Formula	System	Functional	Remark	Shortest bond length O-O [Å]	Longest bond length O-O [Å]	Height above the adsorbate-free surface's top heavy atom [Å]
α-cristobalite SiO<sub>2</sub>(101) with 4.9 Q³ silanols/nm²	O atom (in C4H10AlO3; bonded to 2 O) of the adsorbed product of the step O-AlEt2* + O3 → O-AlEt(OOOEt)* (earlier: AlEt3 monomer binds at O-H and loses Et as C2H6), coverage 0.61 per nm²	r2SCAN+rVV10	the product may have lower forms	1.43	1.45	2.3